Calculated properties

the Al(111)/wz-Al0.67Sc0.33N(0001)/Al(111) heterostructure under short-circuit conditions (8 cation planes thick, ordered alloy with zigzag chains of the rarer cation, fcc Al strained to fit the film, abrupt single-domain model, with 1/3 N added for each outermost cation at its top interface, polarized away from the top interface) was studied in PBEsol on r²SCAN+rVV10 geometries (remark: not checked against measurements; an electrode reconstructed; an electrode reconstructed in the reference capacitor; includes any change in the interface's reconstruction), where its formation energy with respect to the stoichiometric interface and N2 at 0 K, without corrections equals -2.43 eV per N added.
the Pt(111)/wz-Al0.67Sc0.33N(0001)/Pt(111) heterostructure under short-circuit conditions (8 cation planes thick, ordered alloy with zigzag chains of the rarer cation, fcc Pt strained to fit the film, single domain, with 1 N added for each outermost cation at its top interface, polarized toward the top interface) was studied in RPBE on r²SCAN+rVV10 geometries (remark: not checked against measurements; includes any change in the interface's reconstruction), where its formation energy with respect to the stoichiometric interface and N2 at 0 K, without corrections equals 1.19 eV per N added.
the Mo(110)/wz-Al0.67Sc0.33N(0001)/Mo(110) heterostructure under short-circuit conditions (8 cation planes thick, ordered alloy with zigzag chains of the rarer cation, bcc Mo strained to fit the film, abrupt single-domain model, with 2/3 N added for each outermost cation at its top interface, polarized toward the top interface) was studied in PBEsol with a finer k-mesh on r²SCAN+rVV10 geometries (remark: not checked against measurements; includes any change in the interface's reconstruction), where its formation energy with respect to the stoichiometric interface and N2 at 0 K, without corrections equals -1.88 eV per N added.